{"formula": "amorphous SiO2 with 1.4 free OH per nm²", "case": "ligand transfer O* + GeF4 → O-GeF3* + F*, which hands F to a top Si atom (originally bonded to 4 O), 1.45 nm^2 surface supercell", "xc": "transition-state theory on ωB97M-V//r²SCAN+rVV10", "remark": "not checked against measurements; a higher saddle may lie on the way; one patch of a glass that a learned potential made; the saddle covers only a later part of the step; the site is in a strained three-membered ring; the surface is metastable, as it has a lower form", "log10 of the rate of crossing the barrier in s⁻¹ (from the gas at 1 Torr, per free site, 150 °C)": 0.5, "log10 of the rate of crossing the barrier in s⁻¹ (from the gas at 1 Torr, per free site, 250 °C)": 0.5, "log10 of the rate of crossing the barrier in s⁻¹ (from the gas at 1 Torr, per free site, 350 °C)": 0.6, "log10 of the rate constant of crossing the barrier in s⁻¹ (from the adsorbed state, 150 °C)": 5.7, "log10 of the rate constant of crossing the barrier in s⁻¹ (from the adsorbed state, 250 °C)": 6.9, "log10 of the rate constant of crossing the barrier in s⁻¹ (from the adsorbed state, 350 °C)": 7.8}
{"formula": "(110) face of germanium capped with hydrogen atoms", "case": "reaction GeH3SiH3(g) + H* → SiH3* + GeH4(g) (exchange with a surface group; the two bonds swap partners) at a surface Ge atom, periodic surface cell, 1.36 nm²", "xc": "transition-state theory on ωB97M-V//r²SCAN+rVV10", "remark": "not checked against measurements", "log10 of the rate of crossing the barrier in s⁻¹ (from the gas at 1 Torr, per free site, 300 °C)": -18.7, "log10 of the rate of crossing the barrier in s⁻¹ (from the gas at 1 Torr, per free site, 400 °C)": -15.5, "log10 of the rate of crossing the barrier in s⁻¹ (from the gas at 1 Torr, per free site, 500 °C)": -13.2, "log10 of the rate constant of crossing the barrier in s⁻¹ (from the adsorbed state, 300 °C)": -10.2, "log10 of the rate constant of crossing the barrier in s⁻¹ (from the adsorbed state, 400 °C)": -6.8, "log10 of the rate constant of crossing the barrier in s⁻¹ (from the adsorbed state, 500 °C)": -4.3}
{"formula": "Si(111) with a monolayer of H (one on each outermost Si atom)", "case": "etch step (*Si)3Si(CH3) + HF(g) → (*Si)2SiF(CH3) + *SiH (HF breaking the Si-Si back bond), supercell cross-section 1.15 nm²", "xc": "transition-state theory on RPBE//r²SCAN+rVV10", "remark": "r2SCAN+rVV10 missed its lab check on barriers; a lower path may exist", "log10 of the rate of crossing the barrier in s⁻¹ (from the gas at 1 Torr, per free site, 25 °C)": -32.5, "log10 of the rate of crossing the barrier in s⁻¹ (from the gas at 1 Torr, per free site, 250 °C)": -17.3, "log10 of the rate of crossing the barrier in s⁻¹ (from the gas at 1 Torr, per free site, 600 °C)": -9.1}